DFT results

1. zinc-blende GaAs (space group F-43m), substitutional gold impurity at the gallium site (Au$_{Ga}$), total spin moment of 2 μB in the 0 charge state and 1 μB in the -1 charge state: DFT (r2SCAN) (remark: the spin is unsure) generalised configuration coordinate offset ΔQ between the 0 and -1 charge states 2.29 amu^½ Å, peak atomic displacement for the 0/-1 charge-state pair 0.08 angstrom
2. β-Si3N4 (space group P63/m), Al on Si's site next to O on N's site, on the N site with 3 Si neighbours at a mean 1.73 Å, net spin 0 μB at charge 0 and 1 μB at charge -1: hybrid DFT (HSE06) (remark: one charge is never the lowest (negative U)) generalised configuration coordinate offset ΔQ between the 0 and -1 charge states 5.93 amu^½ Å, peak atomic displacement for the 0/-1 charge-state pair 1.07 angstrom
3. zinc-blende InP (space group F-43m), In on P's site, net spin 2 μB at charge 0 and 1 μB at charge -1: DFT (r2SCAN) generalised configuration coordinate offset ΔQ between the 0 and -1 charge states 3.28 amu^½ Å, peak atomic displacement for the 0/-1 charge-state pair 0.16 angstrom
4. wurtzite AlN, substitutional iron impurity at the aluminum site (Fe$_{Al}$), total spin moment of 5 μB in the 0 charge state and 4 μB in the -1 charge state: HISS generalised configuration coordinate offset ΔQ between the 0 and -1 charge states 0.83 amu^½ Å, peak atomic displacement for the 0/-1 charge-state pair 0.11 angstrom
5. diamond-cubic Ge, complex of substitutional indium and substitutional aluminum (In$_{Ge}$–Al$_{Ge}$), total spin moment of 1 μB in the -1 charge state and 0 μB in the -2 charge state: hybrid DFT (HSE06) (remark: the pair isn't bound at some charges) generalised configuration coordinate offset ΔQ between the -1 and -2 charge states 2.34 amu^½ Å, peak atomic displacement for the -1/-2 charge-state pair 0.11 angstrom
6. O vacancy near the interface of orthorhombic HfO$_{2}$(100) on amorphous Al$_{2}$O$_{3}$, a-Al$_{2}$O$_{3}$ side, 1.3 Å from interface 1, site with 3 Al nearest neighbors: hybrid DFT (HSE06) (remark: one site in one model; includes a wider rearrangement of the stack; not converged with the cell's size; a lower structure may be missing; this method missed its lab check; includes rebonding) mass-weighted structural difference between the equilibrium geometries in charge states +2 and 0 20.2 amu^½ Å
7. HfZrO$_{4}$ (space group Pc), complex of an oxygen vacancy and a substitutional scandium impurity at the hafnium site (V$_{O}$–Sc$_{Hf}$), on the O sublattice with 2 Hf and 1 Zr neighbours, average bond length 2.11 Å, total magnetization 1 μB for q = -2 and 0 μB for q = -3, in a metastable structure at q = -2: HISS (remark: the pair isn't bound at some charges) generalised configuration coordinate offset ΔQ between the -2 and -3 charge states 4.93 amu^½ Å, peak atomic displacement for the -2/-3 charge-state pair 0.49 angstrom
8. cubic Y2O3 (space group Ia-3), Zn on Y's site, on the Y site with 6 O neighbours at a mean 2.28 Å, net spin 1 μB at charge 0 and 0 μB at charge -1: DFT (r2SCAN) (remark: the same atoms are lower as another defect) generalised configuration coordinate offset ΔQ between the 0 and -1 charge states 1.98 amu^½ Å, peak atomic displacement for the 0/-1 charge-state pair 0.11 angstrom
9. 3C-GaP, gallium-on-phosphorus antisite defect (Ga$_{P}$), total spin moment of 2 μB in the 0 charge state and 1 μB in the -1 charge state: HISS (remark: the spin is unsure) generalised configuration coordinate offset ΔQ between the 0 and -1 charge states 2.29 amu^½ Å, peak atomic displacement for the 0/-1 charge-state pair 0.12 angstrom
10. β-Ga$_{2}$O$_{3}$ (space group C2/m), complex of interstitial hydrogen and a substitutional nitrogen impurity at the oxygen site (H$_{i}$–N$_{O}$), O sublattice position coordinated by 3 Ga atoms, mean separation 1.87 Å, total spin magnetization 1 μB (charge state +1), 0 μB (charge state 0), metastable state of the 0 defect: hybrid DFT (HSE06) (remark: one charge is never the lowest (negative U)) generalised configuration coordinate offset ΔQ between the +1 and 0 charge states 2.00 amu^½ Å, peak atomic displacement for the +1/0 charge-state pair 0.20 angstrom
11. monoclinic HfO$_{2}$ (space group P2$_{1}$/c), complex of interstitial hydrogen and a substitutional barium impurity at the hafnium site (H$_{i}$–Ba$_{Hf}$), total spin moment of 1 μB in the -2 charge state and 0 μB in the -3 charge state: DFT (r2SCAN) (remark: one charge is never the lowest (negative U)) generalised configuration coordinate offset ΔQ between the -2 and -3 charge states 3.91 amu^½ Å, peak atomic displacement for the -2/-3 charge-state pair 0.33 angstrom
12. MgO (space group Fm-3m), B on Mg's site, net spin 1 μB at charge 0 and 0 μB at charge -1: DFT (r2SCAN) generalised configuration coordinate offset ΔQ between the 0 and -1 charge states 4.04 amu^½ Å, peak atomic displacement for the 0/-1 charge-state pair 0.63 angstrom
13. rutile SnO$_{2}$, substitutional indium impurity at the tin site (In$_{Sn}$), total spin moment of 2 μB in the +1 charge state and 1 μB in the 0 charge state: HISS generalised configuration coordinate offset ΔQ between the +1 and 0 charge states 3.61 amu^½ Å, peak atomic displacement for the +1/0 charge-state pair 0.19 angstrom
14. nitrogen vacancy near the Si$_{2}$N$_{2}$O/Si(001) interface, a-Si$_{2}$N$_{2}$O side, 1.4 Å from interface 1, site with 3 Si nearest neighbors: hybrid DFT (HSE06) (remark: one site in one model; one charge is only metastable; this method missed its lab check; includes rebonding) mass-weighted structural difference between the equilibrium geometries in charge states +1 and 0 5.1 amu^½ Å
15. α-quartz SiO2 (space group P3221), vacancy of Si next to interstitial H, net spin 0 μB at charge -1 and 1 μB at charge -2: DFT (r2SCAN) (remark: one charge is never the lowest (negative U)) generalised configuration coordinate offset ΔQ between the -1 and -2 charge states 6.86 amu^½ Å, peak atomic displacement for the -1/-2 charge-state pair 1.09 angstrom
16. Hf_Si near the o-phase Hf$_{0.5}$Zr$_{0.5}$O$_{2}$(100)/amorphous SiO$_{2}$ heterointerface, a-SiO$_{2}$ side, 2.1 Å from interface 2, site with 4 O nearest neighbors: hybrid DFT (HSE06) (remark: one site in one model; includes a wider rearrangement of the stack; involves a charge at which the stack's own anions bond to each other; not converged with the cell's size; its depth differs with its charge; this method missed its lab check; includes rebonding) mass-weighted structural difference between the equilibrium geometries in charge states +2 and 0 33.8 amu^½ Å
17. 4H-SiC, complex of interstitial hydrogen and a substitutional chlorine impurity at the carbon site (H$_{i}$–Cl$_{C}$), h configuration on the C sublattice, M(q = 0) = 0 μ_B, M(q = -1) = 1 μ_B: hybrid DFT (HSE06) (remark: depends on the cell's size) generalised configuration coordinate offset ΔQ between the 0 and -1 charge states 1.46 amu^½ Å, peak atomic displacement for the 0/-1 charge-state pair 0.25 angstrom
18. zinc on the hafnium site near the interface of a-HfO$_{2}$ on a-InGa$_{3}$Zn$_{2}$O$_{8}$, a-HfO$_{2}$ side, 5.6 Å from interface 2, site with 7 O nearest neighbors: hybrid DFT (HSE06) (remark: one site in one model; a metastable level; the glass itself may hold the carrier; includes a wider rearrangement of the stack; involves a charge at which the stack's own anions bond to each other; not converged with the cell's size; this method missed its lab check; includes rebonding) mass-weighted structural difference between the equilibrium geometries in charge states +1 and 0 19.1 amu^½ Å
19. alpha-Al2O3 (space group R-3c), interstitial Pt, net spin 1 μB at charge -1 and 0 μB at charge -2, in a metastable form at charge -1: HISS (remark: one charge is never the lowest (negative U)) generalised configuration coordinate offset ΔQ between the -1 and -2 charge states 5.79 amu^½ Å, peak atomic displacement for the -1/-2 charge-state pair 0.76 angstrom
20. hexagonal La$_{2}$O$_{3}$, substitutional cobalt impurity at the lanthanum site (Co$_{La}$), net magnetization 3 μB (q = -1), 2 μB (q = -2), metastable geometry for q = -2: HISS (remark: it has rearranged away from the named sites) generalised configuration coordinate offset ΔQ between the -1 and -2 charge states 6.86 amu^½ Å, peak atomic displacement for the -1/-2 charge-state pair 0.77 angstrom
21. monoclinic ZrO$_{2}$ (space group P2$_{1}$/c), interstitial nitrogen (N$_{i}$), net magnetization 0 μB (q = +5), 1 μB (q = +4), metastable geometry for q = +5: HISS (remark: one charge is never the lowest (negative U); an unsure charge correction) generalised configuration coordinate offset ΔQ between the +5 and +4 charge states 2.39 amu^½ Å, peak atomic displacement for the +5/+4 charge-state pair 0.27 angstrom
22. antiferrodistortive SrTiO$_{3}$, substitutional rhodium impurity at the titanium site (Rh$_{Ti}$), total spin moment of 3 μB in the +2 charge state and 2 μB in the +1 charge state: DD-r2SCAN (remark: depends on the cell's size; may include a distortion of the host itself) generalised configuration coordinate offset ΔQ between the +2 and +1 charge states 1.75 amu^½ Å, peak atomic displacement for the +2/+1 charge-state pair 0.08 angstrom
23. indium on the hafnium site near the interface of a-HfO$_{2}$ on a-In$_{2}$O$_{3}$, a-HfO$_{2}$ side, 5.4 Å from interface 1, site with 7 O nearest neighbors: hybrid DFT (HSE06) (remark: one site in one model; includes a wider rearrangement of the stack; involves a charge at which the stack's own anions bond to each other; this method missed its lab check; includes rebonding) mass-weighted structural difference between the equilibrium geometries in charge states +1 and -1 21.4 amu^½ Å
24. anatase TiO$_{2}$, substitutional nitrogen impurity at the oxygen site (N$_{O}$), net magnetization 1 μB (q = +2), 0 μB (q = +1), metastable geometry for q = +1: HISS (remark: one charge is never the lowest (negative U); it has rearranged away from the named sites) generalised configuration coordinate offset ΔQ between the +2 and +1 charge states 4.37 amu^½ Å, peak atomic displacement for the +2/+1 charge-state pair 0.67 angstrom